Computed values

Th2InAs (P4/mmm) by r2SCAN → mass per unit volume 9.04 g/cc, atomization energy per atom 5.14 eV per atom, N(E$_{F}$) 0.433 per eV per atom
trigonal Ca$_{2}$ScP$_{2}$I (P$\bar{3}$m1, No. 164) by r2SCAN → mass per unit volume 3.42 g/cc, energy relative to competing phases 68 meV/atom, atomization energy per atom 4.29 eV per atom